Calculated properties

MgCa in Pm-3m, no. 221 was studied in WC, where its N(E) within ~0.2 eV of E_F equals 0.913 states/eV per atom.
Within r2SCAN meta-GGA, Sc2CuAl3 in P3m1, no. 156 is found to have a N(E) within ~0.2 eV of E_F of 0.542 states/eV per atom, a Voigt–Reuss–Hill shear modulus of 61.61 GPa, a Young's modulus (Voigt–Reuss–Hill average) of 148.4 GPa, an elastic stiffness c11 of 201.4 GPa, an elastic stiffness c12 of 52.83 GPa and an elastic stiffness c13 of 54.77 GPa.
Within v2-sregTM, Fe2PtAu3Ir2 in Pmmm, no. 47 (+1.6% equibiaxial strain in (010)) is found to have a N(E) within ~0.2 eV of E_F of 0.846 states/eV per atom, a spin polarization ratio near the Fermi energy of -45.72 % and a largest single-site spin moment (m_max) of 3.231 μ_B.
Ag7Pt in C2/m, no. 12 was studied in HSE06 hybrid DFT, where its N(E) within ~0.2 eV of E_F equals 0.248 states/eV per atom.
Nb2CrRu in Fm-3m, no. 225 was studied in PBEsol+SOC, where its N(E) within ~0.2 eV of E_F equals 0.495 states/eV per atom.
Within PBEsol+SOC, Hf2VAl in P4/mmm, no. 123 (fixed Hf2VIn cell) is found to have a N(E) within ~0.2 eV of E_F of 1.117 states/eV per atom, a largest single-site spin moment (m_max) of 0.979 μ_B and a maximum absolute site-resolved orbital moment m_orb of 0.099 μ_B.
Nb3W3Mo2 in Cmm2, no. 35 was studied in GGA-PBEsol, where its N(E) within ~0.2 eV of E_F equals 0.565 states/eV per atom.
Within r2SCAN meta-GGA, Mo4W5 in C2/m, no. 12 (-2% equibiaxial strain in (001)) is found to have a N(E) within ~0.2 eV of E_F of 0.471 states/eV per atom, an elastic strain energy of 23.35 meV/atom and an avg. in-plane stress (+ = tension) of -11.85 GPa.